Simulation summary

SevenNet-0 (machine-learned potential) predicts that LaLuCO [R3m] has a G_Hill of 36.00 GPa, a modulus of elasticity (Hill average) of 97.52 GPa, a second-order elastic constant C11 of 168.0 GPa, a second-order elastic constant C12 of 84.11 GPa, a second-order elastic constant C13 of 81.92 GPa and a second-order elastic constant C33 of 173.2 GPa.